Calculated properties

GGA-PBEsol predicts that La2SnGe2 in P4/mbm has a volume of 25.4 Å³/atom.